At the PBEsol ΔSCF on r2SCAN+rVV10 geometries level, a surface Cu atom (bonded to O, and to N of the adsorbate; 0.3 Å below the adsorbate-free surface's top heavy atom) beside reacted SiH2(NHtBu)2 (split into C8H21N2Si (on Cu and O) and OH (with O from the slab, with no bond to the surface)) on clean Cu2O(111) slab (surface coverage 0.81 nm⁻²) (remark: its lab check passed, but had no case like this; another termination may be more stable; the surface is metastable, as it has a lower form; includes a rearrangement of the slab; other products may be lower; less sure for a transition metal in a compound) shows a core-level Cu 2p3/2 binding-energy shift (relative to the substrate's own line) of 0.23 eV.